DFT results

crystal	system	method	remark	result
Hf(NH₂)Br* + H* → Hf(NH₂)* + HBr* step on the (100) surface of HfN with mixed Hf/N termination	-	harmonic transition-state theory on optB88-vdW//rev-vdW-DF2	the same calculation in rev-vdW-DF2 missed its lab check on barriers; freeing the products takes more than this barrier; the path's real top is probably higher; probably too high; only an estimate, as no saddle converged; a reactant or product has no intact minimum	common logarithm of the rate constant of the forward reaction in s⁻¹ per site, at 200 °C and unit coverages -23.5; common logarithm of the rate constant of the forward reaction in s⁻¹ per site, at 300 °C and unit coverages -16.8; common logarithm of the rate constant of the forward reaction in s⁻¹ per site, at 400 °C and unit coverages -12.2
dissociation step H₂(a) → 2 H(a) over Rh(111) with an adlayer of 4.0 CHC per nm²	slab area 1.01 × 10⁻¹⁴ cm² per cell	harmonic transition-state theory on rev-vdW-DF2	this method missed its lab check on clean surfaces' barriers; the surface itself rearranges; an adsorbed state may be short-lived	log10 of the rate constant of the forward reaction in s⁻¹ at 200 °C 13.0; log10 of the rate constant of the forward reaction in s⁻¹ at 300 °C 13.1; log10 of the rate constant of the forward reaction in s⁻¹ at 400 °C 13.1
reaction Ir(acac)(CO)₂* → Ir(CO)₂* + acac* on Ir(211) precovered with 7.7 CO per nm²	1.82 nm² cell, acac: acetylacetonate	harmonic transition-state theory on rev-vdW-DF2	this method missed its lab check on clean surfaces' barriers; an adsorbed state may be short-lived; it may split as it lands; may be too fast, as any rise to the separated fragments isn't counted	log10 of the rate constant of the forward reaction in s⁻¹ at 200 °C 11.1; log10 of the rate constant of the forward reaction in s⁻¹ at 300 °C 11.6; log10 of the rate constant of the forward reaction in s⁻¹ at 400 °C 11.9
the reaction Cu(P(CH3)3)(Cp)* → Cu(Cp)* + P(CH3)3* on Al-terminated θ-CuAl2(001) precovered with 2.7 CH3CH(CH2)CH3 per nm²	1.83 nm² cell	harmonic transition-state theory on rev-vdW-DF2	this method missed its lab check on clean surfaces' barriers; the surface itself rearranges; a bond is so stretched that an adsorbate may be little more than its pieces; the layer rearranges into a higher form than its reference, and a lower one may exist; the search may have missed a lower arrangement of the layer; may be too fast, as any rise to the separated fragments isn't counted	log10 of the rate constant of the forward reaction in s⁻¹ at 200 °C 9.1; log10 of the rate constant of the forward reaction in s⁻¹ at 300 °C 9.7; log10 of the rate constant of the forward reaction in s⁻¹ at 400 °C 10.2
HCOOH(ads) → HCOO(ads) + H(ads) on Ru(0001) at a F precoverage of 11.8 nm⁻²	slab area 1.02 × 10⁻¹⁴ cm² per cell	harmonic transition-state theory on r2SCAN+rVV10//rev-vdW-DF2	the same calculation in rev-vdW-DF2 missed its lab check on clean surfaces' barriers	log10 of the rate constant of the forward reaction in s⁻¹ at 200 °C -4.2; log10 of the rate constant of the forward reaction in s⁻¹ at 300 °C -1.3; log10 of the rate constant of the forward reaction in s⁻¹ at 400 °C 0.7; common logarithm of the rate constant of the back reaction in s⁻¹ per site, at 300 °C and unit coverages 7.0; log10 of the reactive sticking probability at 300 °C, assuming no blocking by the layer -6.0
loss of one H atom from adsorbed CoH(PF₃)₃ to the Co/Si-terminated CoSi₂(110) surface, leaving Co(PF₃)₃* and H*	-	harmonic transition-state theory on rev-vdW-DF2	this method missed its lab check on barriers	log10 of the rate constant of the forward reaction in s⁻¹ at 200 °C 11.1; log10 of the rate constant of the forward reaction in s⁻¹ at 300 °C 11.6; log10 of the rate constant of the forward reaction in s⁻¹ at 400 °C 11.9; common logarithm of the rate constant of the back reaction in s⁻¹ per site, at 300 °C and unit coverages 9.3
reaction Cu(CH3CH(CH2)CH3)* → Cu(CH3C(CH2)CH3)* + H* on Al/Cu-terminated η2-CuAl(001) (axes b < c < a)	-	harmonic transition-state theory on r2SCAN+rVV10//rev-vdW-DF2	the same calculation in rev-vdW-DF2 missed its lab check on barriers; the barrier may be too low, as DFT didn't follow the whole path	log10 of the rate constant of the forward reaction in s⁻¹ at 200 °C 6.2; log10 of the rate constant of the forward reaction in s⁻¹ at 300 °C 7.4; log10 of the rate constant of the forward reaction in s⁻¹ at 400 °C 8.3; common logarithm of the rate constant of the back reaction in s⁻¹ per site, at 300 °C and unit coverages 10.3
splitting of surface-bound N₂O into surface-bound NO and one N adatom on Mo(110) with C6H5C2H5 preadsorbed at an areal density of 1.7 nm⁻²	1.75 nm² cell, PhEt: ethylbenzene	harmonic transition-state theory on optB88-vdW//rev-vdW-DF2	the same calculation in rev-vdW-DF2 missed its lab check on clean surfaces' barriers; it may split as it lands; the search may have missed a lower arrangement of the layer	log10 of the rate constant of the forward reaction in s⁻¹ at 200 °C 8.3; log10 of the rate constant of the forward reaction in s⁻¹ at 300 °C 9.1; log10 of the rate constant of the forward reaction in s⁻¹ at 400 °C 9.8
the reaction H2O* → OH* + H* on Al-terminated NiAl(100)	-	harmonic transition-state theory on RPBE//rev-vdW-DF2	-	log10 of the rate constant of the forward reaction in s⁻¹ at 200 °C 10.6; log10 of the rate constant of the forward reaction in s⁻¹ at 300 °C 10.9; log10 of the rate constant of the forward reaction in s⁻¹ at 400 °C 11.2; common logarithm of the rate constant of the back reaction in s⁻¹ per site, at 300 °C and unit coverages -1.7; base-10 logarithm of the reactive sticking coefficient at 300 °C -0.5
dissociation of adsorbed CH₃N(CH₃)CH₂CH₂NCH₃ into CH₃N(CH₃)CH₂CHNCH₃* and H* on Al-terminated Ni₂Al₃(101̄1)	-	harmonic transition-state theory on optB88-vdW//rev-vdW-DF2	the same calculation in rev-vdW-DF2 missed its lab check on barriers	log10 of the rate constant of the forward reaction in s⁻¹ at 200 °C 1.0; log10 of the rate constant of the forward reaction in s⁻¹ at 300 °C 3.3; log10 of the rate constant of the forward reaction in s⁻¹ at 400 °C 4.9; common logarithm of the rate constant of the back reaction in s⁻¹ per site, at 300 °C and unit coverages -1.4
the reaction SiI2N(C(CH3)(NCH3))(CH3)* → SiIN(C(CH3)(NCH3))(CH3)* + I* on Ni/Si-terminated NiSi(010) (axes b < a < c)	-	harmonic transition-state theory on r2SCAN+rVV10//rev-vdW-DF2	the same calculation in rev-vdW-DF2 missed its lab check on barriers	log10 of the rate constant of the forward reaction in s⁻¹ at 200 °C 11.9; log10 of the rate constant of the forward reaction in s⁻¹ at 300 °C 12.0; log10 of the rate constant of the forward reaction in s⁻¹ at 400 °C 12.0; common logarithm of the rate constant of the back reaction in s⁻¹ per site, at 300 °C and unit coverages 5.8
reaction Al(C2H5)(Cp)* → Al(C2H5)* + (Cp)* on Al/Co-terminated CoAl(110)	-	harmonic transition-state theory on optB88-vdW//rev-vdW-DF2	the same calculation in rev-vdW-DF2 missed its lab check on barriers; an adsorbate's ring lies on the surface, and has nearly left its metal	log10 of the rate constant of the forward reaction in s⁻¹ at 200 °C 9.2; log10 of the rate constant of the forward reaction in s⁻¹ at 300 °C 10.0; log10 of the rate constant of the forward reaction in s⁻¹ at 400 °C 10.5
the reaction SiClI2* → SiClI* + I* on Si-terminated C49-TiSi2(021) (axes a < c < b)	-	harmonic transition-state theory on r2SCAN+rVV10//rev-vdW-DF2	the same calculation in rev-vdW-DF2 missed its lab check on barriers; the surface itself rearranges; an adsorbate has partly split; further bonds break past the saddle	log10 of the rate constant of the forward reaction in s⁻¹ at 200 °C 11.1; log10 of the rate constant of the forward reaction in s⁻¹ at 300 °C 11.3; log10 of the rate constant of the forward reaction in s⁻¹ at 400 °C 11.5
the reaction Al(EtCp)(CH3)2* → Al(CH3)2* + (EtCp)* on Al-terminated RuAl(100)	-	harmonic transition-state theory on optB88-vdW//rev-vdW-DF2	the same calculation in rev-vdW-DF2 missed its lab check on barriers; an adsorbate's ring lies on the surface, and has nearly left its metal	log10 of the rate constant of the forward reaction in s⁻¹ at 200 °C 7.9; log10 of the rate constant of the forward reaction in s⁻¹ at 300 °C 8.7; log10 of the rate constant of the forward reaction in s⁻¹ at 400 °C 9.2
surface reaction SiH₂I₂* → SiHI₂* + H* on the (100) face of δ-Ni₂Si (lattice axes ordered b < a < c) with Ni termination and 22.9 preadsorbed Ni per nm²	slab area 1.05 × 10⁻¹⁴ cm² per cell	harmonic transition-state theory on optB88-vdW//rev-vdW-DF2	the same calculation in rev-vdW-DF2 missed its lab check on clean surfaces' barriers; it may split as it lands; the saddle is mainly another motion than the bond's breaking; further bonds break past the saddle	log10 of the rate constant of the forward reaction in s⁻¹ at 200 °C 12.1; log10 of the rate constant of the forward reaction in s⁻¹ at 300 °C 12.2; log10 of the rate constant of the forward reaction in s⁻¹ at 400 °C 12.3
the reaction Ti(N(CH3)2)2Cl2* + H* → Ti(N(CH3)2)Cl2* + HN(CH3)2* on Al-terminated Al3Ti(110) precovered with 17.1 H per nm²	1.4 nm² cell	harmonic transition-state theory on RPBE//rev-vdW-DF2	the layer rearranges into a higher form than its reference, and a lower one may exist; the surface itself rearranges; the search may have missed a lower arrangement of the layer; may be too fast, as any rise to the separated fragments isn't counted	common logarithm of the rate constant of the forward reaction in s⁻¹ per site, at 200 °C and unit coverages -6.0; common logarithm of the rate constant of the forward reaction in s⁻¹ per site, at 300 °C and unit coverages -2.7; common logarithm of the rate constant of the forward reaction in s⁻¹ per site, at 400 °C and unit coverages -0.4
dissociation of adsorbed SiH₂I₂ into adsorbed SiHI₂ and H on the Cl-covered, Si-terminated NiSi₂(111) surface (8.7 Cl nm⁻²)	slab area 1.15 × 10⁻¹⁴ cm² per cell	harmonic transition-state theory on optB88-vdW//rev-vdW-DF2	the same calculation in rev-vdW-DF2 missed its lab check on clean surfaces' barriers; the surface itself rearranges; the layer rearranges into a higher form than its reference, and a lower one may exist	log10 of the rate constant of the forward reaction in s⁻¹ at 200 °C -9.9; log10 of the rate constant of the forward reaction in s⁻¹ at 300 °C -5.9; log10 of the rate constant of the forward reaction in s⁻¹ at 400 °C -3.1; log10 of the reactive sticking probability at 300 °C, assuming no blocking by the layer -18.6